| formula | symmetry | case | method | remark | result |
|---|---|---|---|---|---|
| zinc-blende GaAs | F-43m | Mg on Ga's site next to Sn on Ga's site | HSE06 hybrid DFT | - | binding energy (positive if they attract) (Mg_Ga(-1) + Sn_Ga(+1) → Mg_Ga–Sn_Ga(0)) 0.28 eV |
| CeP6Si2 | No. 36 | (110) surface plane, terminated by P over 2 P, CeSiP, SiP, P, Ce and P | r2SCAN meta-GGA | - | work function 5.04 eV |
| CaIn2P2 | P63/mmc | O on P's site | r2SCAN with HSE06 band edges | - | zero phonon line (hole capture at charge -2) 0.77 eV; relaxation energy (hole capture at charge -2) 0.29 eV; mean phonon energy (hole capture at charge -2) 25 meV; lower bound on the Huang Rhys factor (hole capture at charge -2) 11.7; classical barrier to nonradiative capture (hole capture at charge -2) 0.20 eV; emission peak if radiative (hole capture at charge -2) 0.48 eV |
| NaNd2O6Os | No. 14 | (010) surface plane, terminated by O over O and Nd, from the bulk band edges | HSE06 hybrid DFT | 4f levels left out | ionization energy 5.82 eV |